formula	case	method	remark	result
an isolated pair of neutral Mn and Re atoms	lowest electronic state found, relative to the separate atoms	scalar-relativistic CCSD(T)	not checked against measurements; lacks spin-orbit coupling, which matters here	interaction energy (1.1 Å apart) 76.84 eV; interaction energy (1.2 Å apart) 44.80 eV; interaction energy (1.3 Å apart) 25.74 eV; interaction energy (1.4 Å apart) 14.49 eV; interaction energy (1.5 Å apart) 8.242 eV; interaction energy (1.8 Å apart) 2.123 eV
P + Re system (two neutral atoms in free space)	lowest-lying state found, measured from the free-atom dissociation limit	scalar-relativistic LDA	not checked against measurements	interaction energy (0.6 Å apart) 856.6 eV; interaction energy (0.7 Å apart) 504.4 eV; interaction energy (0.8 Å apart) 308.5 eV
N + Pd system (two neutral atoms in free space)	lowest-lying state found, measured from the free-atom dissociation limit	scalar-relativistic r2SCAN	not checked against measurements	interaction energy (0.45 Å apart) 888.1 eV; interaction energy (0.5 Å apart) 660.1 eV; interaction energy (0.6 Å apart) 362.7 eV; interaction energy (0.7 Å apart) 198.0 eV; interaction energy (0.8 Å apart) 110.2 eV; interaction energy (0.9 Å apart) 62.62 eV
He + As system (two neutral atoms in free space)	lowest-lying state found, measured from the free-atom dissociation limit	scalar-relativistic LDA	not checked against measurements	interaction energy (0.7 Å apart) 55.39 eV; interaction energy (0.8 Å apart) 33.21 eV; interaction energy (0.9 Å apart) 20.17 eV; interaction energy (1 Å apart) 12.48 eV; interaction energy (1.1 Å apart) 7.932 eV; interaction energy (1.2 Å apart) 5.226 eV
B + Na system (two neutral atoms in free space)	lowest-lying state found, measured from the free-atom dissociation limit	scalar-relativistic CCSD(T)	not checked against measurements	interaction energy (0.05 Å apart) 11364.9 eV; interaction energy (0.07 Å apart) 7280.5 eV; interaction energy (0.1 Å apart) 4361.3 eV; interaction energy (0.125 Å apart) 3069.8 eV; interaction energy (0.15 Å apart) 2257.2 eV; interaction energy (0.2 Å apart) 1343.4 eV
As + Pb system (two neutral atoms in free space)	lowest-lying state found, measured from the free-atom dissociation limit	scalar-relativistic Hartree-Fock	not checked against measurements	interaction energy (0.8 Å apart) 610.1 eV; interaction energy (0.9 Å apart) 376.1 eV; interaction energy (1 Å apart) 234.1 eV
Al + Sb system (two neutral atoms in free space)	lowest-lying state found, measured from the free-atom dissociation limit	scalar-relativistic MP2	not checked against measurements	interaction energy (2 Å apart) 0.005 eV; interaction energy (2.2 Å apart) -1.018 eV; interaction energy (2.4 Å apart) -1.505 eV
Mn + As system (two neutral atoms in free space)	lowest-lying state found, measured from the free-atom dissociation limit	scalar-relativistic r2SCAN	not checked against measurements	interaction energy (2 Å apart) -1.335 eV; interaction energy (2.2 Å apart) -1.789 eV
Ni + Mo system (two neutral atoms in free space)	lowest-lying state found, measured from the free-atom dissociation limit	scalar-relativistic Hartree-Fock	not checked against measurements	interaction energy (2 Å apart) 3.568 eV; interaction energy (2.2 Å apart) 1.846 eV
isolated neutral Na–Na diatomic system	lowest-lying state found, measured from the free-atom dissociation limit	scalar-relativistic Hartree-Fock	not checked against measurements	interaction energy (0.8 Å apart) 95.01 eV; interaction energy (0.9 Å apart) 57.77 eV; interaction energy (1 Å apart) 35.48 eV; interaction energy (1.1 Å apart) 22.25 eV; interaction energy (1.2 Å apart) 14.37 eV; interaction energy (1.3 Å apart) 9.608 eV
an isolated pair of neutral As and Sn atoms	lowest electronic state found, relative to the separate atoms	scalar-relativistic ωB97M-V	not checked against measurements	interaction energy (2.2 Å apart) -2.057 eV
an isolated pair of neutral Ir and Bi atoms	lowest electronic state found, relative to the separate atoms	scalar-relativistic r2SCAN	not checked against measurements	interaction energy (0.45 Å apart) 8285.2 eV; interaction energy (0.5 Å apart) 5764.7 eV; interaction energy (0.6 Å apart) 3030.4 eV; interaction energy (0.7 Å apart) 1712.0 eV; interaction energy (0.8 Å apart) 1008.6 eV; interaction energy (0.9 Å apart) 615.3 eV